Simulation summary

## Ga-vacancy defect near the interface of a pseudomorphically strained Al0.25Ga0.75N epilayer on GaN(0001), distance 4.2 Å into the Al0.25Ga0.75N from interface 1, Ga-face GaN(0001) against Al0.25Ga0.75N, site coordinated by 4 N
HSE06 results
remark: one site in one model; the defect moves or rebonds away from this site; not converged with the cell's size; this method missed its lab check
vertical trap level above EV of GaN, charge state +4 → +3: 0.79 eV
Franck-Condon relaxation energy in charge state +3 after the vertical transition from +4: 0.72 eV
mass-weighted distortion ΔQ (+4/+3): 1.9 amu^½ Å